Calculated properties

Task: estimate the EAM (force field) result for Ta₃WCo₂ in Fmm2, #42.
Answer: frequency of the lowest Γ-point optical mode (negative values denote imaginary frequencies) 83.62 cm^-1

Q: What does PBEsol give for Ni₃Si in I4/mmm, #139?
A: The frequency of the lowest Γ-point optical mode (negative values denote imaginary frequencies) is 193.8 cm^-1.

Q: What does r2SCAN give for Li₅AuCu₄ in Cmmm, #65?
A: The frequency of the lowest Γ-point optical mode (negative values denote imaginary frequencies) is 53.71 cm^-1.

Task: estimate the MACE-MPA-0+D3(BJ) (machine-learned potential) result for Al₂Ga₂SbAs₃ in Pmm2, #25.
Answer: frequency of the lowest Γ-point optical mode (negative values denote imaginary frequencies) 57.58 cm^-1

Task: estimate the PBEsol+D3(BJ) result for CsIO₃ in Pmn2₁, #31.
Answer: frequency of the lowest Γ-point optical mode (negative values denote imaginary frequencies) 58.81 cm^-1

Q: What does PET-OMat-S+D3(BJ) (machine-learned potential) give for PbCl₄ in I4̄2m, #121 (under 1.5 GPa pressure)?
A: The frequency of the lowest Γ-point optical mode (negative values denote imaginary frequencies) is 69.22 cm^-1.

Task: estimate the r2SCAN result for RbLaSnBr₆ in P312, #149.
Answer: frequency of the lowest Γ-point optical mode (negative values denote imaginary frequencies) 11.04 cm^-1, direction-averaged optical dielectric constant 3.187, directionally averaged long-wavelength refractive index 1.785 and Δn (n_e − n_o) -0.163

Task: estimate the PBEsol result for LaTaO4 in Cmc21.
Answer: frequency of the lowest Γ-point optical mode (negative values denote imaginary frequencies) 55.46 cm^-1

Task: estimate the PBEsol result for Cd₆Be₂Se₅Te₃ in P3m1, #156.
Answer: frequency of the lowest Γ-point optical mode (negative values denote imaginary frequencies) 15.98 cm^-1

Q: What does PBEsol give for GaAl₃N₂Sb₂ in Cmm2, #35?
A: The frequency of the lowest Γ-point optical mode (negative values denote imaginary frequencies) is -86.78 cm^-1.

Q: What does PBEsol give for ZrIr₂Zn in P4/mmm, #123?
A: The frequency of the lowest Γ-point optical mode (negative values denote imaginary frequencies) is 122.1 cm^-1.

Task: estimate the SevenNet-0 (machine-learned potential) result for Heusler TaCo₂Al (biaxially strained by -0.75% in the (001) plane).
Answer: frequency of the lowest Γ-point optical mode (negative values denote imaginary frequencies) 37.21 cm^-1

Q: What does r2SCAN give for In₂GaAlP₃As in Cm, #8?
A: The frequency of the lowest Γ-point optical mode (negative values denote imaginary frequencies) is 67.66 cm^-1.

Q: What does PBEsol give for GaPbO₃ in P3̄1m, #162 (keeping the AlPbO₃ lattice)?
A: The frequency of the lowest Γ-point optical mode (negative values denote imaginary frequencies) is 53.79 cm^-1.

Q: What does PBEsol give for Hf3TaC4 in P4/mmm?
A: The frequency of the lowest Γ-point optical mode (negative values denote imaginary frequencies) is 114.9 cm^-1, the ρ_ph(300 K) in the ab plane is 17.23 uOhm cm, the e-ph resistivity at room temperature (I ∥ c) is 13.52 uOhm cm, the electron-phonon coupling constant λ is 0.399 and the electronic MFP λ_e (T = 300 K) is 10.04 nm.

Q: What does r²SCAN+D3(BJ) give for ZnTlF₆ in P1̄, #2 (keeping the HgTlF₆ lattice)?
A: The frequency of the lowest Γ-point optical mode (negative values denote imaginary frequencies) is 75.04 cm^-1.